First-principles data

With r2SCAN molecular dynamics, we obtain for one impact of a neutral 50 eV Xe atom on fluorinated (-111)-oriented surface of monoclinic-phase HfO2 with fluorine at 18.3 atoms per square nanometre (normal incidence, impact parameters 1.14 Å to F (1.0 Å above the surface) and 1.30 Å to Hf (0.5 Å below), slab at 0 K, depth measured from the topmost host atom, positive inward) (remark: one trajectory, not a mean) a potential energy change at 49.6 fs of 20.41 eV, a potential energy change at 53.7 fs of 20.38 eV, a potential energy change at 113.8 fs of 29.21 eV, a potential energy change at 221.5 fs of 25.62 eV, a potential energy change at 310.7 fs of 21.02 eV and a potential energy change at 370.5 fs of 18.29 eV.
With r2SCAN molecular dynamics, we obtain for the recoil ejection of ZnBr from the surface of OH-terminated a-InGaZnO4, reconstructed, with 6.9 Br/nm² substituted for OH (kick along the outward normal to the group ZnBr as a whole with ligands that it shared with its neighbours, which has 2 Zn-O, 1 Zn-Br, 1 Br-In and 1 Br-Zn bonds to the surface and whose Zn lies 1.66 Å below the highest atom, 1.16 nm² cell at 0 K, one trajectory after a recoil of 4.775 eV) (remark: may be off, as the trajectory didn't conserve energy well; a learned potential made the glass) a potential energy change at 23.04 fs of 0.76 eV, a potential energy change at 44.04 fs of 1.55 eV, a potential energy change at 74.04 fs of 2.18 eV, a potential energy change at 104.04 fs of 2.41 eV, a potential energy change at 140.04 fs of 2.38 eV and a potential energy change at 179.04 fs of 2.54 eV.
Calculations on one impact of a neutral 25 eV Br atom on pristine Si(100) in the p(2×2) asymmetric-dimer structure (normally incident, aimed 1.79 Å from a top-layer Si atom and 0.84 Å from one 1.4 Å deep, substrate temperature 0 K, depths relative to the highest substrate atom, negative above it) with r2SCAN molecular dynamics (remark: one trajectory, not a mean) yield a potential energy change at 1.1 fs of -0.64 eV, a potential energy change at 9.1 fs of -1.09 eV, a potential energy change at 17 fs of -1.82 eV, a potential energy change at 24.8 fs of -2.37 eV, a potential energy change at 32.6 fs of -0.56 eV and a potential energy change at 38.5 fs of 1.65 eV.